DFT results

formula; functional; remark; adatom jump rate per path on the terrace at 25 °C [s⁻¹]; adatom jump rate per path on the terrace at 100 °C [s⁻¹]; adatom jump rate per path on the terrace at 250 °C [s⁻¹]; adatom jump rate per path on the terrace at 400 °C [s⁻¹]
one adsorbed Cu atom at a B-type step (triangular microfacet) of Cu(111) with an alternating Cu–Ru step edge; transition-state theory on PBEsol; "the same calculation in r2SCAN+rVV10 missed its lab check on barriers; the added element's arrangement is assumed; only a scale, as the barrier is under 3 kT"; 1.9e+11; 3e+11; 5e+11; 6.8e+11
one Mo adatom at the A step of Ru(0001), the step with a square microfacet; transition-state theory on RPBE with PBEsol's prefactor; the same calculation in r2SCAN+rVV10 missed its lab check on barriers; 1600; 120000; 1.6e+07; 2.4e+08